At the HSE06 on r²SCAN geometries level, Ca_i in amorphous Ga2O3 (EF − E_VBM = Eg/2) (remark: not checked against measurements; a learned potential made the glass) shows an energetically favoured charge state of 2 e.

According to ωB97M-V/SMD//B3LYP-D4, the aqueous cleavage of the Si-P bond of SiH2(OH)-PH2 (a cluster model of phosphorus-doped silicon) by OH⁻ with N(CH3)4⁺ (extra explicit H2O: 3, etchant: 1 mol/L, preassociated, mechanism: associative) (remark: this method missed its lab check; in ωB97M-V/SMD it lies below a neighboring minimum, so is no barrier from that side) has a free energy of the second transition state (Si–P bond breaking) relative to the isolated reactants at 25 °C of -5.8 kJ/mol.

According to RPBE, cubic Al2Pt (space group Fm-3m) (fluorite structure, uniaxial compression along [111], other stress components relaxed) (remark: not checked against measurements; in r2SCAN an instability sets in before the peak) has a compressive σ_ideal (Cauchy stress, first peak) of 25.0 GPa and an engineering compression strain ε_peak corresponding to the peak stress of 22 %.

According to HSE06 ΔSCF, an O atom (bonded to 1 H at 0.96 Å and 1 Si at 1.65 Å with an angle of 115°; bonded to the added H; 1.3 Å into the amorphous SiO2 from the interface) at interstitial H (charge +1; 2.1 Å into the amorphous SiO2 from the interface) in a stack of amorphous SiO2 with an orthorhombic Hf0.5Zr0.5O2(100) overlayer (remark: atoms' shifts narrowly missed their lab check; one small model of the interface; the alloy is an ordered stand-in) has an O 1s core-level shift relative to the same atom in the defect-free structure of 2.51 eV.